crystal; case; theory; remark; result
Cl substituting for Si at the coincidence interface of C54 TiSi2(001) with bcc Ta(110); most stable site, one solute atom per 1.18 nm², matched at 6:15 surface cells, rotated by 10.7°, Ta strained by 1.6% and 0.2%, with a the shortest axis and c the longest; r²SCAN; an idealized interface, with no sites tried inside the Ta; "solute-to-nearest-Ta distance for the Cl solute 2.41 Å; solute-to-nearest-Ti distance for the Cl solute 2.55 Å; solute-to-nearest-Si distance for the Cl solute 2.92 Å; atoms-in-molecules (AIM) charge of the Cl solute atom -0.86 e; Voronoi polyhedral volume of the Cl solute atom 17.3 Å3"
the aqueous cleavage of the W-O bond of WO2(OH)-OWO2OH (a cluster model of WO3) by NH2OH (by its O); 3 further explicit waters, etchant at 1 mol/L, a path on which the metal first binds the new group; LC-ωPBE-D3(BJ)/SMD//B3LYP-D4; "this method missed its lab check; the change with temperature is unreliable; the metal has fewer neighbors than in many solids, so may react far more easily than its film; the metal may hold too few waters; ωB97M-V's barriers on metals are below measured ones; forms with a further bridge, which can be much lower, were left out"; log10 of the Eyring rate constant per bond (s⁻¹) at 80 °C and 1 M etchant 6.5
InGaZnO4 in a low-density amorphous state at 4.75 g/cm³; "O atom (bonded to 1 In and 2 Ga; 2.35 Å from the defect) at an O vacancy holding one H (charge -1; as H on metal; the missing O was bonded to 2 In, 1 Ga and 1 Zn; nearest metals In at 1.7 Å, Ga at 2.0 Å, In at 2.4 Å, Zn at 2.7 Å and Zn at 3.4 Å)"; LAK on r2SCAN geometries; "such values missed their lab check; a learned potential made the glass; it may ionize in a larger cell; metals trap two of the electrons, and in HSE06 such forms are almost never as stable as charge +1"; ¹⁷O QCC (C_Q) -5.47 MHz
interstitial hydrogen in amorphous indium tungsten zinc oxide (In:W:Zn = 3:1:2); 155-atom supercell, sample 5; HSE06 + transition-state theory with r2SCAN prefactors; "a learned potential made the glass; the activation energy is too high, to judge by measurements on In-Ga-Zn oxides"; "log₁₀(D / cm² s⁻¹) in charge state +1 at 100 °C -17.6; log₁₀(D / cm² s⁻¹) in charge state +1 at 200 °C -14.3; log₁₀(D / cm² s⁻¹) in charge state +1 at 300 °C -12.2; log₁₀(D / cm² s⁻¹) in charge state +1 at 400 °C -10.7"